Relaxed structures from a DFT study of these cases:
- the reaction Y(Me2amd)2* + F* + H(Me2amd)(g) → Y(Me2amd)3* + HF(g) (Me2amd = N,N'-dimethylacetamidinate) at a top Y atom (originally bonded to 8 F) on YF3(010)
- the reaction Y(Me2amd)3* → Y vacancy + Y(Me2amd)3(g) (Me2amd = N,N'-dimethylacetamidinate) at a top Y atom (originally bonded to 8 F) on YF3(010)
- the reaction Y* + 3 F* → Y vacancy + YF3(g) at a top Y atom (originally bonded to 8 F) on YF3(010)
- the reaction Y* + 3 F* + 3 H(Me2amd)(g) → Y vacancy + Y(Me2amd)3(g) + 3 HF(g) (Me2amd = N,N'-dimethylacetamidinate) at a top Y atom (originally bonded to 8 F) on YF3(010)
- the etch reaction YF3(s) + 3 H(Me2amd)(g) → Y(Me2amd)3(g) + 3 HF(g) (Me2amd = N,N'-dimethylacetamidinate) of bulk YF3 (Pnma)
- a top Y atom (originally bonded to 8 F) carrying 2 Me2amd (the surface has 2 F fewer; Me2amd = N,N'-dimethylacetamidinate) on YF3(010)
- a top Y atom (originally bonded to 8 F) carrying 3 Me2amd (the surface has 3 F fewer; Me2amd = N,N'-dimethylacetamidinate) on YF3(010)

They can include metastable forms and reference structures, such as a clean host or a free molecule. Learned potentials proposed many of the starting structures, and made any amorphous part.

A slab (C12F105H27N6Y36), relaxed in r2SCAN+rVV10 with the first 36 atoms held:
186
Lattice="13.0249 0 0 4.3416 12.7437 0 0 0 30" pbc="T T F"
F 1.567 1.014 6
F 5.909 1.014 6
F 10.25 1.014 6
F 4.946 4.2 6
F 9.287 4.2 6
F 13.629 4.2 6
F 5.909 7.386 6
F 10.25 7.386 6
F 14.592 7.386 6
F 4.946 10.572 6
F 9.287 10.572 6
F 13.629 10.572 6
F 3.89 0.137 7.216
F 8.231 0.137 7.216
F 12.573 0.137 7.216
F 2.623 3.323 7.216
F 6.965 3.323 7.216
F 11.306 3.323 7.216
F 3.889 6.509 7.216
F 8.231 6.509 7.216
F 12.573 6.509 7.216
F 6.965 9.695 7.216
F 11.306 9.695 7.216
F 15.648 9.695 7.216
Y 4.694 2.387 7.258
Y 9.035 2.386 7.258
Y 13.377 2.387 7.258
Y 6.161 5.572 7.258
Y 10.502 5.572 7.258
Y 14.844 5.572 7.258
Y 4.694 8.758 7.258
Y 9.035 8.758 7.258
Y 13.377 8.758 7.258
Y 6.161 11.944 7.258
Y 10.502 11.944 7.258
Y 14.844 11.944 7.258
F 13.563 10.635 8.55
F 1.612 1.032 8.581
F 5.957 1.059 8.575
F 10.305 1.059 8.563
F 4.903 4.234 8.572
F 13.588 4.233 8.585
F 9.218 4.265 8.564
F 5.961 7.436 8.579
F 10.286 7.424 8.56
F 14.676 7.444 8.552
F 4.897 10.604 8.587
F 9.253 10.602 8.589
F 12.49 8.504 9.32
F 3.801 2.119 9.396
F 12.517 2.149 9.395
F 8.174 2.159 9.388
F 2.725 5.325 9.36
F 11.374 5.308 9.357
F 7.024 5.372 9.43
F 3.86 8.491 9.443
F 8.151 8.532 9.437
F 7.056 11.674 9.413
F 11.376 11.714 9.392
F 15.721 11.704 9.389
F 13.441 6.207 10.546
Y 11.159 0.863 10.649
Y 11.172 7.168 10.622
F 14.82 9.416 10.569
Y 12.734 10.37 10.631
Y 2.448 0.791 10.699
Y 6.818 0.856 10.683
F 1.762 3.009 10.708
F 6.105 3.049 10.668
F 10.514 3.079 10.659
Y 4.031 3.991 10.669
Y 12.726 4.046 10.748
Y 8.418 4.075 10.701
F 9.079 6.297 10.726
Y 6.763 7.249 10.736
Y 15.452 7.176 10.673
F 10.502 9.394 10.699
Y 4.026 10.376 10.704
Y 8.448 10.376 10.741
F 4.72 12.566 10.699
F 9.067 12.585 10.718
F 13.414 12.615 10.71
F 4.679 6.246 10.761
F 6.132 9.424 10.752
F 12.564 8.433 11.833
F 8.13 2.204 11.937
F 2.596 5.223 11.918
F 11.489 5.498 11.94
F 3.751 2.113 12.001
F 12.528 2.137 11.983
F 7.002 5.411 12.015
F 7.045 11.615 12.014
F 11.404 11.689 11.981
F 15.69 11.744 11.976
F 8.277 8.443 12.065
F 3.587 8.54 12.071
F 10.335 1.21 12.744
F 9.269 4.294 12.705
F 13.621 10.472 12.662
F 1.58 0.922 12.829
F 5.916 1.076 12.772
F 4.868 4.18 12.774
F 14.496 7.292 12.789
F 5.872 7.605 12.871
F 4.817 10.488 12.878
F 9.347 10.548 12.889
F 13.511 4.187 13.033
F 11.017 8.36 13.655
F 8.183 0.432 13.907
F 3.923 6.347 13.875
Y 14.578 12.085 13.945
Y 9.059 2.621 14.026
Y 13.326 2.209 14.147
Y 4.658 2.355 14.096
Y 1.921 5.498 14.13
Y 6.09 5.635 14.071
Y 13.181 8.63 14.116
Y 6.147 11.794 14.128
Y 10.595 11.991 14.11
F 3.902 0.063 14.207
F 12.396 0.112 14.206
F 2.505 3.186 14.239
F 6.956 3.418 14.163
Y 4.2 8.663 14.237
F 8.004 6.707 14.324
Y 8.981 8.659 14.252
F 11.322 3.263 14.375
F 7.216 9.9 14.461
F 15.303 10.05 14.474
F 12.867 6.297 14.649
F 12.511 10.813 14.74
F 15.181 7.672 15.106
F 4.881 4.186 15.326
F 1.551 0.809 15.406
F 5.911 1.04 15.379
F 10.049 1.021 15.375
F 5.526 7.38 15.447
F 4.883 10.395 15.396
F 9.797 10.393 15.408
F 9.279 4.287 15.452
Y 11.283 5.132 15.889
N 10.197 7.41 16.213
H 11.747 1.956 16.308
N 13.246 3.454 16.277
N 12.227 8.561 16.312
N 1.987 4.931 16.431
H 8.501 6.233 16.56
H 3.578 6.277 16.576
H 14.11 9.429 16.602
C 11.046 8.296 16.822
C 12.565 2.319 16.94
H 8.196 7.941 16.868
C 14.314 3.959 16.961
C 8.951 7.137 16.959
H 13.235 1.478 17.131
C 13.119 9.442 17.067
H 12.778 10.481 17.077
C 3.106 5.503 17.178
H 3.878 4.766 17.401
H 8.634 3.399 17.66
H 12.088 2.611 17.878
N 10.4 4.438 17.922
N 12.181 5.759 18.044
H 9.115 6.983 18.028
H 13.847 6.968 17.991
H 9.554 9.274 18.014
H 2.781 5.973 18.11
C 10.595 8.968 18.094
H 13.266 9.112 18.096
H 1.928 2.323 18.166
C 1.635 3.368 18.298
H 11.187 9.847 18.324
C 9.311 3.673 18.469
C 11.259 5.081 18.707
C 13.205 6.497 18.732
H 2.447 3.895 18.788
H 9.645 2.739 18.945
H 10.669 8.273 18.935
H 13.787 3.371 18.953
H 8.726 4.227 19.215
H 13.845 5.862 19.363
H 12.807 7.291 19.38
C 11.16 5.027 20.208
H 11.042 3.994 20.542
H 10.269 5.565 20.544
H 12.028 5.462 20.696

A slab (C12F105H27N6Y36), relaxed in r2SCAN+rVV10 with the first 36 atoms held:
186
Lattice="13.0249 0 0 4.3416 12.7437 0 0 0 30" pbc="T T F"
F 1.567 1.014 6
F 5.909 1.014 6
F 10.25 1.014 6
F 4.946 4.2 6
F 9.287 4.2 6
F 13.629 4.2 6
F 5.909 7.386 6
F 10.25 7.386 6
F 14.592 7.386 6
F 4.946 10.572 6
F 9.287 10.572 6
F 13.629 10.572 6
F 3.89 0.137 7.216
F 8.231 0.137 7.216
F 12.573 0.137 7.216
F 2.623 3.323 7.216
F 6.965 3.323 7.216
F 11.306 3.323 7.216
F 3.889 6.509 7.216
F 8.231 6.509 7.216
F 12.573 6.509 7.216
F 6.965 9.695 7.216
F 11.306 9.695 7.216
F 15.648 9.695 7.216
Y 4.694 2.387 7.258
Y 9.035 2.386 7.258
Y 13.377 2.387 7.258
Y 6.161 5.572 7.258
Y 10.502 5.572 7.258
Y 14.844 5.572 7.258
Y 4.694 8.758 7.258
Y 9.035 8.758 7.258
Y 13.377 8.758 7.258
Y 6.161 11.944 7.258
Y 10.502 11.944 7.258
Y 14.844 11.944 7.258
F 1.616 1.046 8.579
F 5.961 1.059 8.578
F 10.31 1.061 8.558
F 4.896 4.228 8.567
F 13.596 4.227 8.578
F 9.208 4.256 8.552
F 5.946 7.437 8.574
F 10.288 7.43 8.578
F 14.678 7.444 8.552
F 4.889 10.616 8.58
F 9.253 10.618 8.573
F 13.566 10.626 8.568
F 3.809 2.122 9.401
F 8.179 2.144 9.397
F 12.517 2.145 9.4
F 2.727 5.31 9.362
F 11.366 5.303 9.37
F 6.984 5.353 9.405
F 3.836 8.514 9.433
F 8.128 8.547 9.385
F 12.493 8.499 9.38
F 7.056 11.695 9.39
F 11.376 11.712 9.411
F 15.715 11.707 9.397
Y 11.148 0.871 10.645
F 13.474 6.2 10.569
F 9.009 6.29 10.632
F 14.808 9.431 10.643
Y 2.459 0.8 10.695
Y 6.828 0.853 10.686
F 1.788 2.997 10.738
F 6.128 3.043 10.659
F 10.478 3.043 10.662
Y 4.061 3.989 10.674
Y 12.757 4.039 10.719
Y 8.394 4.083 10.656
F 4.679 6.254 10.739
Y 2.448 7.173 10.657
Y 6.763 7.257 10.708
F 6.088 9.434 10.706
F 10.507 9.441 10.714
Y 4.029 10.392 10.701
Y 8.426 10.383 10.684
Y 12.718 10.361 10.668
F 4.716 12.59 10.687
F 9.081 12.604 10.726
F 13.416 12.613 10.697
Y 11.109 7.144 10.75
F 2.654 5.211 11.922
F 11.555 5.347 11.916
F 12.561 8.451 11.927
F 3.812 2.091 12.012
F 12.494 2.143 12.027
F 8.126 2.248 12
F 6.993 5.416 11.991
F 8.182 8.513 11.96
F 7.019 11.625 11.964
F 11.454 11.745 12.026
F 15.707 11.773 11.994
F 3.619 8.558 12.076
F 9.287 4.449 12.615
F 10.204 1.174 12.739
F 1.594 0.906 12.83
F 6.05 1.069 12.835
F 4.936 4.159 12.779
F 14.559 7.271 12.759
F 5.889 7.603 12.849
F 13.608 10.534 12.793
F 9.233 10.619 12.802
F 10.413 7.434 12.861
F 4.812 10.552 12.884
F 13.604 4.193 13.056
F 4.005 6.34 13.845
Y 9.185 2.851 13.969
Y 13.319 8.633 14.045
F 11.316 9.655 13.954
Y 14.721 12.122 13.987
Y 13.424 2.241 14.146
Y 4.74 2.357 14.104
Y 2.025 5.503 14.123
Y 6.16 5.661 14.073
Y 9.149 8.67 14.074
Y 6.266 11.751 14.115
Y 10.503 11.883 14.121
F 3.943 0.094 14.17
F 7.071 3.488 14.214
Y 4.333 8.679 14.216
F 12.381 0.233 14.293
F 2.585 3.176 14.263
F 11.395 3.329 14.349
F 8.015 6.791 14.339
F 7.167 9.746 14.274
F 15.341 10.055 14.493
F 12.963 6.382 14.611
F 12.622 11.933 14.712
F 15.306 7.68 15.065
F 9.848 1.157 15.248
F 4.944 4.19 15.326
F 1.609 0.779 15.394
F 5.988 1.018 15.358
F 9.397 4.487 15.4
F 4.943 10.442 15.396
F 9.462 10.5 15.446
F 5.554 7.369 15.469
Y 11.407 5.264 15.856
N 10.432 7.608 16.124
N 12.456 8.756 16.249
H 11.721 2.081 16.303
N 13.278 3.512 16.273
N 2.042 4.953 16.433
H 8.718 6.447 16.477
H 3.649 6.281 16.58
H 14.356 9.547 16.595
H 8.43 8.163 16.748
C 11.255 8.516 16.729
C 12.567 2.388 16.925
C 9.173 7.355 16.861
H 13.052 10.719 16.856
C 14.345 4.003 16.968
C 13.339 9.667 16.977
H 13.208 1.514 17.073
C 3.165 5.514 17.183
H 3.926 4.766 17.408
H 8.767 3.539 17.648
H 9.726 9.526 17.838
H 12.129 2.671 17.885
N 10.518 4.609 17.898
H 13.969 7.143 17.909
H 9.332 7.221 17.934
N 12.305 5.928 17.99
C 10.769 9.242 17.956
H 13.389 9.45 18.046
H 2.844 5.99 18.113
H 11.342 10.143 18.147
H 1.859 2.366 18.224
C 1.63 3.43 18.322
C 9.397 3.902 18.46
C 11.365 5.288 18.666
C 13.316 6.701 18.659
H 2.468 3.924 18.799
H 10.841 8.595 18.836
H 13.78 3.508 18.971
H 9.699 3.028 19.054
H 8.77 4.533 19.105
H 13.945 6.097 19.328
H 12.905 7.523 19.263
C 11.227 5.322 20.164
H 10.35 5.912 20.444
H 11.062 4.316 20.554
H 12.099 5.754 20.65

A slab (C12F105H27N6Y36), relaxed in r2SCAN+rVV10 with the first 36 atoms held:
186
Lattice="13.0249 0 0 4.3416 12.7437 0 0 0 30" pbc="T T F"
F 1.567 1.014 6
F 5.909 1.014 6
F 10.25 1.014 6
F 4.946 4.2 6
F 9.287 4.2 6
F 13.629 4.2 6
F 5.909 7.386 6
F 10.25 7.386 6
F 14.592 7.386 6
F 4.946 10.572 6
F 9.287 10.572 6
F 13.629 10.572 6
F 3.89 0.137 7.216
F 8.231 0.137 7.216
F 12.573 0.137 7.216
F 2.623 3.323 7.216
F 6.965 3.323 7.216
F 11.306 3.323 7.216
F 3.889 6.509 7.216
F 8.231 6.509 7.216
F 12.573 6.509 7.216
F 6.965 9.695 7.216
F 11.306 9.695 7.216
F 15.648 9.695 7.216
Y 4.694 2.387 7.258
Y 9.035 2.386 7.258
Y 13.377 2.387 7.258
Y 6.161 5.572 7.258
Y 10.502 5.572 7.258
Y 14.844 5.572 7.258
Y 4.694 8.758 7.258
Y 9.035 8.758 7.258
Y 13.377 8.758 7.258
Y 6.161 11.944 7.258
Y 10.502 11.944 7.258
Y 14.844 11.944 7.258
F 10.299 1.048 8.561
F 1.628 1.054 8.57
F 5.958 1.062 8.568
F 4.891 4.241 8.57
F 9.238 4.248 8.581
F 13.591 4.24 8.57
F 5.955 7.423 8.577
F 10.28 7.433 8.589
F 14.653 7.434 8.573
F 4.9 10.608 8.57
F 9.23 10.621 8.573
F 13.571 10.614 8.567
F 11.399 5.348 9.345
F 3.826 2.138 9.402
F 12.511 2.128 9.375
F 8.158 2.158 9.399
F 2.709 5.341 9.395
F 7.024 5.318 9.42
F 3.823 8.507 9.4
F 8.138 8.532 9.397
F 12.496 8.496 9.404
F 7.031 11.697 9.4
F 11.363 11.706 9.381
F 15.725 11.682 9.37
Y 11.151 0.815 10.64
F 10.477 2.999 10.646
Y 2.453 0.835 10.682
Y 6.8 0.846 10.664
F 1.794 3.046 10.681
F 6.117 3.049 10.707
Y 4.057 4.018 10.674
Y 8.449 4.045 10.744
Y 12.703 4.037 10.674
F 4.715 6.234 10.716
F 13.465 6.239 10.721
F 9.022 6.269 10.695
Y 6.804 7.197 10.69
Y 15.476 7.216 10.692
F 6.118 9.414 10.709
F 10.483 9.441 10.695
F 14.813 9.415 10.679
Y 4.057 10.385 10.671
Y 8.398 10.385 10.688
Y 12.708 10.375 10.654
F 4.719 12.596 10.675
F 9.046 12.619 10.705
F 13.4 12.586 10.658
Y 11.114 7.173 10.785
F 11.401 5.307 11.851
F 8.136 2.109 11.967
F 12.484 2.118 11.964
F 3.768 2.168 12.011
F 2.699 5.321 11.98
F 7.042 5.353 12.037
F 3.785 8.543 12.003
F 8.135 8.507 11.991
F 12.549 8.524 11.991
F 7.025 11.69 11.991
F 11.351 11.71 11.965
F 15.725 11.673 11.954
F 10.299 1.007 12.74
F 1.601 1.037 12.806
F 5.933 1.112 12.799
F 4.912 4.211 12.839
F 9.259 4.152 12.805
F 13.579 4.187 12.807
F 5.908 7.438 12.819
F 4.861 10.632 12.824
F 9.232 10.592 12.8
F 13.565 10.639 12.773
F 10.371 7.572 12.876
F 14.703 7.459 12.96
Y 9.105 2.385 13.995
F 3.861 0.178 14.141
F 8.178 0.204 14.058
Y 13.293 2.333 14.076
Y 4.643 2.375 14.117
Y 14.851 5.51 14.055
Y 6.143 5.604 14.128
Y 9.042 8.681 14.097
Y 4.684 8.775 14.108
Y 13.314 8.848 14.119
Y 6.168 11.929 14.111
Y 10.48 11.974 14.068
Y 14.845 11.957 14.063
F 12.566 0.11 14.153
F 3.847 6.476 14.151
F 6.937 9.672 14.167
F 2.572 3.328 14.274
F 15.586 9.598 14.322
F 11.276 9.701 14.286
F 11.239 2.934 14.354
F 7.165 3.489 14.352
F 12.805 6.634 14.355
F 7.982 6.762 14.379
F 13.404 4.247 15.347
F 9.229 10.669 15.319
F 13.556 10.743 15.303
F 10.147 0.874 15.41
F 1.527 1.006 15.387
F 5.874 1.039 15.375
F 4.982 4.149 15.408
F 4.935 10.579 15.4
F 5.679 7.393 15.5
H 2.893 4.727 16.342
N 14.803 6.508 16.316
H 8.648 3.427 16.357
N 10.103 4.996 16.359
N 9.967 7.267 16.369
H 10.361 2.939 16.536
Y 12.213 5.985 16.463
C 9.394 6.075 16.638
N 13.348 8.251 16.56
H 8.346 8.667 16.665
C 9.628 3.702 16.792
C 2.814 5.66 16.907
H 3.805 6.12 16.88
H 7.537 5.046 16.992
C 14.437 7.596 16.993
H 9.962 9.272 16.99
H 11.923 9.706 16.99
H 7.402 6.811 17.061
C 9.337 8.388 17.069
H 0.974 2.839 17.335
C 8.043 5.964 17.295
C 12.822 9.294 17.443
H 13.515 10.126 17.572
H 9.465 3.644 17.876
H 2.56 5.368 17.93
H 12.46 2.348 18.04
C 13.302 3.048 18.148
N 12.908 4.435 18.083
H 9.162 8.192 18.132
H 3.148 7.668 18.262
C 15.138 7.999 18.255
H 8.152 5.91 18.383
H 12.566 8.882 18.422
H 15.106 9.077 18.393
N 11.921 6.297 18.834
H 13.82 2.797 19.081
C 12.213 5.014 19.052
H 14.622 7.54 19.105
H 10.978 8.028 19.498
C 11.083 6.983 19.788
H 10.065 6.569 19.858
H 11.991 3.238 20.269
C 11.739 4.294 20.286
H 10.656 4.393 20.386
H 11.5 6.97 20.803
H 12.175 4.745 21.18

A slab (C12F105H27N6Y36), relaxed in r2SCAN+rVV10 with the first 36 atoms held:
186
Lattice="13.0249 0 0 4.3416 12.7437 0 0 0 30" pbc="T T F"
F 1.567 1.014 6
F 5.909 1.014 6
F 10.25 1.014 6
F 4.946 4.2 6
F 9.287 4.2 6
F 13.629 4.2 6
F 5.909 7.386 6
F 10.25 7.386 6
F 14.592 7.386 6
F 4.946 10.572 6
F 9.287 10.572 6
F 13.629 10.572 6
F 3.89 0.137 7.216
F 8.231 0.137 7.216
F 12.573 0.137 7.216
F 2.623 3.323 7.216
F 6.965 3.323 7.216
F 11.306 3.323 7.216
F 3.889 6.509 7.216
F 8.231 6.509 7.216
F 12.573 6.509 7.216
F 6.965 9.695 7.216
F 11.306 9.695 7.216
F 15.648 9.695 7.216
Y 4.694 2.387 7.258
Y 9.035 2.386 7.258
Y 13.377 2.387 7.258
Y 6.161 5.572 7.258
Y 10.502 5.572 7.258
Y 14.844 5.572 7.258
Y 4.694 8.758 7.258
Y 9.035 8.758 7.258
Y 13.377 8.758 7.258
Y 6.161 11.944 7.258
Y 10.502 11.944 7.258
Y 14.844 11.944 7.258
F 1.621 1.059 8.575
F 5.951 1.061 8.569
F 10.3 1.054 8.563
F 4.903 4.231 8.573
F 9.235 4.245 8.58
F 13.595 4.234 8.579
F 5.956 7.422 8.575
F 10.286 7.427 8.59
F 14.659 7.434 8.56
F 4.9 10.615 8.572
F 9.231 10.624 8.571
F 13.573 10.613 8.569
F 3.813 2.141 9.413
F 12.505 2.145 9.394
F 8.153 2.157 9.394
F 2.724 5.323 9.376
F 7.028 5.322 9.415
F 11.391 5.327 9.358
F 3.836 8.513 9.386
F 8.145 8.532 9.384
F 12.503 8.492 9.404
F 7.032 11.707 9.399
F 11.367 11.7 9.378
F 15.73 11.694 9.37
Y 11.151 0.824 10.644
Y 2.445 0.838 10.695
Y 6.796 0.833 10.662
F 1.776 3.043 10.729
F 6.122 3.042 10.714
F 10.464 3.006 10.681
Y 4.067 4.009 10.678
Y 8.44 4.046 10.734
Y 12.719 4.044 10.707
F 4.715 6.231 10.725
F 13.458 6.212 10.673
F 9.03 6.259 10.699
Y 2.469 7.206 10.652
Y 6.811 7.214 10.681
F 6.141 9.429 10.694
F 10.484 9.434 10.7
F 14.833 9.426 10.668
Y 4.054 10.389 10.677
Y 8.403 10.392 10.68
Y 12.714 10.366 10.668
F 4.719 12.609 10.683
F 9.046 12.625 10.698
F 13.402 12.584 10.667
Y 11.127 7.164 10.785
F 8.146 2.092 11.945
F 2.665 5.264 11.944
F 11.408 5.293 11.876
F 12.487 2.148 11.994
F 3.761 2.16 12.04
F 7.018 5.358 12.007
F 3.828 8.523 11.974
F 8.189 8.507 11.963
F 12.545 8.514 11.989
F 7.042 11.704 11.984
F 11.336 11.706 11.955
F 15.728 11.698 11.953
F 14.674 7.431 12.735
F 1.586 1.022 12.838
F 10.303 1.021 12.751
F 5.938 1.095 12.811
F 4.895 4.21 12.832
F 5.998 7.499 12.819
F 4.907 10.623 12.806
F 9.207 10.609 12.818
F 13.545 10.626 12.781
F 9.164 4.178 12.852
F 10.407 7.519 12.895
F 13.543 4.216 13.065
Y 9.049 2.354 13.968
Y 1.979 5.623 14.048
F 4 6.45 13.969
F 8.181 0.142 14.056
Y 13.258 2.281 14.127
Y 4.672 2.393 14.135
Y 6.173 5.622 14.09
Y 9.091 8.692 14.073
Y 4.657 8.772 14.104
Y 13.392 8.783 14.122
F 15.668 9.829 14.094
Y 6.202 11.894 14.11
Y 10.48 11.945 14.079
Y 14.808 11.944 14.06
F 3.89 0.142 14.173
F 12.523 0.115 14.204
F 6.987 9.68 14.179
F 11.323 9.742 14.172
F 11.162 3.03 14.327
F 7.013 3.358 14.262
F 12.853 6.477 14.277
F 2.543 3.343 14.373
F 8.086 6.696 14.377
F 15.012 7.607 15.155
F 1.561 0.941 15.407
F 10.077 0.913 15.413
F 5.884 1.021 15.4
F 4.951 4.224 15.408
F 4.97 10.556 15.404
F 9.31 10.565 15.398
F 13.631 10.633 15.368
F 5.71 7.375 15.463
H 8.699 4.411 15.566
Y 11.991 5.83 16.192
N 13.022 3.532 16.313
N 10.3 7.692 16.264
H 11.4 2.221 16.489
N 14.545 5.2 16.501
H 8.428 6.809 16.545
H 8.983 2.962 16.605
C 8.92 4.067 16.582
N 12.507 8.188 16.57
H 8.383 8.559 16.749
C 14.112 4.016 16.927
H 2.834 6.783 16.871
C 8.987 7.655 16.927
C 11.231 8.417 16.903
H 12.932 1.493 16.977
C 12.342 2.416 16.991
N 10.135 4.699 16.995
H 3.568 5.203 17.097
H 8.039 4.327 17.184
C 2.651 5.782 17.242
H 14.493 8.374 17.164
C 13.517 8.717 17.493
H 13.543 9.807 17.504
H 1.625 2.209 17.924
H 9.872 9.773 17.854
H 12.125 2.659 18.037
H 9.075 7.55 18.013
C 10.872 9.375 18
H 11.582 10.2 18.024
C 1.727 3.282 18.066
H 2.781 3.533 18.155
C 10.462 4.842 18.272
H 2.44 5.847 18.314
N 11.607 5.498 18.485
H 13.348 8.358 18.515
H 1.236 3.547 19.007
H 10.915 8.876 18.974
H 9.334 3.259 19.168
C 9.59 4.301 19.371
H 8.65 4.859 19.407
C 12.102 5.721 19.822
H 13.066 6.228 19.76
H 10.063 4.366 20.346
H 12.264 4.791 20.384
H 11.442 6.356 20.428

A slab (C12F105H27N6Y36), relaxed in r2SCAN+rVV10 with the first 36 atoms held:
186
Lattice="13.0249 0 0 4.3416 12.7437 0 0 0 30" pbc="T T F"
F 1.567 1.014 6
F 5.909 1.014 6
F 10.25 1.014 6
F 4.946 4.2 6
F 9.287 4.2 6
F 13.629 4.2 6
F 5.909 7.386 6
F 10.25 7.386 6
F 14.592 7.386 6
F 4.946 10.572 6
F 9.287 10.572 6
F 13.629 10.572 6
F 3.89 0.137 7.216
F 8.231 0.137 7.216
F 12.573 0.137 7.216
F 2.623 3.323 7.216
F 6.965 3.323 7.216
F 11.306 3.323 7.216
F 3.889 6.509 7.216
F 8.231 6.509 7.216
F 12.573 6.509 7.216
F 6.965 9.695 7.216
F 11.306 9.695 7.216
F 15.648 9.695 7.216
Y 4.694 2.387 7.258
Y 9.035 2.386 7.258
Y 13.377 2.387 7.258
Y 6.161 5.572 7.258
Y 10.502 5.572 7.258
Y 14.844 5.572 7.258
Y 4.694 8.758 7.258
Y 9.035 8.758 7.258
Y 13.377 8.758 7.258
Y 6.161 11.944 7.258
Y 10.502 11.944 7.258
Y 14.844 11.944 7.258
F 10.315 7.439 8.543
F 10.296 1.046 8.583
F 1.617 1.061 8.574
F 5.976 1.075 8.573
F 9.218 4.245 8.55
F 13.587 4.235 8.58
F 4.9 4.252 8.561
F 5.968 7.425 8.587
F 14.64 7.434 8.568
F 4.921 10.592 8.588
F 9.219 10.626 8.556
F 13.561 10.612 8.58
F 11.374 5.304 9.315
F 8.188 2.145 9.406
F 12.48 2.135 9.402
F 3.824 2.171 9.384
F 7.02 5.312 9.439
F 2.704 5.36 9.406
F 3.799 8.514 9.409
F 8.158 8.508 9.395
F 12.509 8.498 9.415
F 7.034 11.709 9.387
F 11.363 11.713 9.395
F 15.722 11.677 9.384
Y 8.44 4.026 10.647
F 9.071 6.241 10.583
F 13.361 6.236 10.643
Y 11.12 7.154 10.617
F 10.464 9.447 10.599
Y 11.134 0.794 10.722
Y 2.462 0.866 10.684
Y 6.835 0.862 10.68
F 1.771 3.069 10.706
F 6.197 3.081 10.685
F 10.47 3.051 10.706
Y 12.682 4.02 10.707
Y 4.094 4.069 10.677
F 4.78 6.233 10.683
Y 6.847 7.169 10.747
Y 15.416 7.225 10.714
F 14.737 9.377 10.699
Y 4.07 10.371 10.692
Y 8.391 10.389 10.663
Y 12.689 10.379 10.702
F 4.695 12.595 10.693
F 9.079 12.63 10.685
F 13.372 12.608 10.675
F 6.197 9.361 10.781
F 3.85 2.224 11.932
F 11.248 5.371 11.85
F 15.654 11.578 11.932
F 7.022 11.704 11.933
F 12.455 2.127 11.984
F 2.718 5.367 11.979
F 8.424 8.368 11.995
F 3.782 8.481 11.991
F 11.386 11.752 11.992
F 8.305 2.36 12.088
F 12.17 8.487 12.058
F 7.397 5.289 12.15
F 6.026 1.189 12.741
F 9.238 10.663 12.713
F 10.226 0.861 12.828
F 1.597 1.068 12.757
F 13.491 4.277 12.81
F 5.004 4.385 12.778
F 6.001 7.256 12.835
F 14.347 7.37 12.823
F 4.888 10.619 12.775
F 13.48 10.428 12.85
F 3.86 0.334 13.915
F 6.946 9.625 13.928
Y 4.705 2.514 14.041
F 12.616 0.013 14.099
Y 13.329 2.33 14.108
F 6.916 3.216 14.147
F 2.632 3.311 14.054
Y 1.89 5.475 14.067
F 10.787 7.473 14.072
Y 4.753 8.716 14.086
Y 14.862 11.724 14.096
Y 6.194 11.939 14.076
Y 10.37 12.132 14.054
Y 12.849 8.607 14.21
Y 9.029 8.937 14.173
F 8.114 0.125 14.291
Y 9.1 2.273 14.342
F 11.246 2.865 14.292
Y 6.548 5.438 14.309
F 15.834 9.735 14.292
F 9.215 4.501 14.38
F 3.53 6.838 14.355
F 11.098 10.008 14.376
F 8.254 6.883 14.52
F 13.743 6.907 15.199
F 8.879 10.955 15.204
F 4.867 4.324 15.321
F 10.328 0.66 15.43
F 1.567 0.986 15.357
F 5.709 1.097 15.416
F 13.704 4.126 15.353
F 5.814 7.299 15.365
F 13.593 10.295 15.383
F 5.18 10.512 15.41
Y 9.815 5.967 16.058
H 11.588 2.62 16.412
N 9.373 8.423 16.514
H 7.343 8.969 16.495
N 8.266 2.655 16.57
N 7.573 4.909 16.57
N 11.527 7.734 16.73
H 9.076 0.787 17.035
C 7.504 3.625 17.035
C 10.573 8.564 17.117
C 8.226 9.106 17.125
H 7.317 0.831 17.162
H 7.234 6.876 17.187
H 8.375 10.179 17.242
C 8.235 1.403 17.336
N 10.975 4.371 17.344
C 11.691 3.111 17.375
H 5.814 5.881 17.357
H 13.149 6.631 17.41
C 6.904 5.878 17.458
H 13.42 8.37 17.513
H 12.76 3.238 17.581
C 12.669 7.58 17.634
H 10.336 10.548 17.843
H 6.151 2.293 18.035
H 11.277 2.416 18.114
C 6.506 3.315 18.127
H 5.652 3.983 18.073
H 7.978 8.683 18.103
C 10.766 9.604 18.183
H 8.323 1.585 18.411
N 9.823 5.958 18.449
H 11.817 9.755 18.407
C 10.63 4.908 18.514
H 7.162 5.715 18.505
H 12.354 7.562 18.682
H 6.954 3.425 19.12
H 10.244 9.33 19.102
H 8.688 7.395 19.424
H 12.128 3.942 19.719
C 9.421 6.625 19.66
C 11.123 4.345 19.822
H 10.477 3.525 20.149
H 10.254 7.122 20.181
H 8.946 5.951 20.387
H 11.123 5.099 20.606
